Computed values

crystal; symmetry; system; functional; remark; result
Pb4CdS5; Immm; -; hybrid DFT (HSE06); -; theoretical band gap 1.06 eV
SrV2O5; Pmmn; Cr substituting for V, 1 in 8; HISS; doubtful: the cell isn't fully relaxed; "theoretical widest gap near the Fermi level 3.889 eV; theoretical gap between filled and empty levels 3.889 eV; net spin moment of the cell 1 μB; largest spin moment on one atom 1.642 μB"
CsNa2CuO2; I4/mmm; neutral Cu vacancy, 30-atom cell; DFT-PBEsol; -; "net spin moment of the cell 1 μB; largest spin moment on one atom 0.121 μB"
ordered MgIn₀.₈Al₀.₂; No. 123; -; DFT-PBEsol; -; volume 21.8 Å³/atom
WV(001) slab; No. 129; film thickness 12.2 Å; r2SCAN+SOC; doubtful: it includes the strain energy of another functional's geometry; surface energy 4.07 J/m2
Al₂BaSe₄; No. 66; -; DFT-PBEsol; -; "shear modulus (Hill average) 17.42 GPa; Young's modulus (Hill average) 44.03 GPa; Poisson's ratio (Hill average) 0.264; longitudinal speed of sound in a polycrystal 3.563 km/s; transverse speed of sound in a polycrystal 2.019 km/s; elastic Debye temperature 219.7 K"
RuBaAs; No. 129; -; r2SCAN+SOC; -; density of states within about 0.4 eV of the Fermi level 0.615 states/eV per atom
PdSmP; No. 194; -; DFT (r2SCAN); -; "density of states within about 0.4 eV of the Fermi level 1.124 states/eV per atom; spin polarisation near the Fermi level 78.10 %; largest spin moment on one atom 5.515 μB"
In₃Bi₂SbTe₉; No. 8; 2D form, N = 2 layers; r2SCAN+SOC; -; theoretical smallest direct gap 0.595 eV
AgZrHf₂N; No. 123; neutral B interstitial (Bᵢ), 30 atoms/cell; vdW-DF; -; density of states within about 0.4 eV of the Fermi level 0.517 states/eV per atom
BaSr3Ge2As4; P21; -; PET-OMAD-S (machine-learned potential); -; formation energy -0.87 eV/atom
Pt₅SSe₅Te₄; No. 156; Br on the Se site (Br_Se) (site 2 of 5), 1 out of 15; HISS; -; density of states within about 0.4 eV of the Fermi level 0.237 states/eV per atom